| Formula | Space group | System | Functional | Remark | Result |
|---|---|---|---|---|---|
| Sc2In4O9 | P-3c1, #165 | missing In atom (VIn), Wyckoff 4d, x = 1/3, y = 2/3, z = 0.02 | r2SCAN with HSE06 band edges | further charges may be stable | E(3+/2+) - E_VBM 0.51 eV; E_CBM - E(3+/2+) 3.50 eV; E(2+/+) - E_VBM 1.11 eV; E_CBM - E(2+/+) 2.89 eV; E(2-/3-) - E_VBM 1.91 eV; E_CBM - E(2-/3-) 2.10 eV |
| Sr2ZnBiP | P21/m, #11 | missing P atom (VP) | DD-RSH-CAM | further charges may be stable | E(+/0) - E_VBM 0.92 eV; E_CBM - E(+/0) 0.00 eV |
| HgCdO2 | R-3m | In on Cd's site | DD-RSH-CAM | - | E(+/0) - E_VBM 2.79 eV; E_CBM - E(+/0) 0.07 eV |
| Mg5Se4S | Immm, #71 | native S interstitial (S_i) | HSE06 hybrid DFT | - | E(+/0) - E_VBM 0.01 eV; E_CBM - E(+/0) 2.68 eV |
| RbTi2Br9 | P2/c, #13 | Al replacing Ti (AlTi) | HSE06 hybrid DFT | further charges may be stable | E(0/-) - E_VBM 0.80 eV; E_CBM - E(0/-) 1.89 eV |
| C3H3InO6 | P63, #173 | F replacing O (FO), 6c site (0.02, 0.58, 0.76) | DD-RSH-CAM | further charges may be stable | E(+/-) - E_VBM 6.02 eV; E_CBM - E(+/-) 3.91 eV |
| BaLa2O4 | Fd-3m, #227 | native O interstitial (O_i) | r2SCAN with HSE06 band edges | - | E(+/0) - E_VBM 0.63 eV; E_CBM - E(+/0) 4.21 eV; E(0/2-) - E_VBM 2.30 eV; E_CBM - E(0/2-) 2.53 eV |
| Sb2O3 | Pccn, #56 | native O interstitial (O_i) | DD-RSH-CAM | further charges may be stable | E(0/2-) - E_VBM 2.09 eV; E_CBM - E(0/2-) 1.76 eV |
| Mg2SiO4 | Cmc21 | O vacancy, site 4a at 0 0.29 0.64 | DD-RSH-CAM | further charges may be stable | E(2+/+) - E_VBM 5.22 eV; E_CBM - E(2+/+) 3.49 eV; E(+/0) - E_VBM 5.41 eV; E_CBM - E(+/0) 3.29 eV |
| monoclinic LaTaO4 | P21/c, #14 | missing O atom (VO), Wyckoff 4e, x = 0.16, y = -0.01, z = 0.14 | r2SCAN with HSE06 band edges | further charges may be stable | E(2+/+) - E_VBM 3.97 eV; E_CBM - E(2+/+) 1.06 eV; E(+/0) - E_VBM 4.30 eV; E_CBM - E(+/0) 0.73 eV |
| Ag2Mo2O7 | P-1, #2 | missing O atom (VO), Wyckoff 2i, at 0.17 0.05 0.67 in direct coordinates | HSE06 hybrid DFT | further charges may be stable | E(2+/+) - E_VBM 1.69 eV; E_CBM - E(2+/+) 1.39 eV; E(+/0) - E_VBM 2.55 eV; E_CBM - E(+/0) 0.53 eV |
| Mg2(BO3)F | Pnma | O on F's site | HSE06 hybrid DFT | further charges may be stable | E(0/-) - E_VBM 1.13 eV; E_CBM - E(0/-) 5.41 eV |
| CuInHfS4 | Imma, #74 | H in an interstitial position (H_i) | r2SCAN with HSE06 band edges | - | E(+/-) - E_VBM 1.15 eV; E_CBM - E(+/-) 0.15 eV |
| La2SiO4Se | Pbcm | Se vacancy | DD-RSH-CAM | further charges may be stable | E(2+/+) - E_VBM 2.35 eV; E_CBM - E(2+/+) 2.06 eV; E(+/0) - E_VBM 3.00 eV; E_CBM - E(+/0) 1.41 eV |
| Ca2VO4Cl | Pbcm, #57 | missing vanadium atom (Va_V) | HSE06 hybrid DFT | further charges may be stable | E(-/2-) - E_VBM 3.36 eV; E_CBM - E(-/2-) 1.57 eV; E(2-/3-) - E_VBM 3.88 eV; E_CBM - E(2-/3-) 1.05 eV; E(3-/5-) - E_VBM 4.60 eV; E_CBM - E(3-/5-) 0.34 eV |
| wurtzite-stannite Cu2MgSiS4 | - | H in an interstitial position (H_i) | r2SCAN with HSE06 band edges | - | E(+/-) - E_VBM 1.25 eV; E_CBM - E(+/-) 1.81 eV |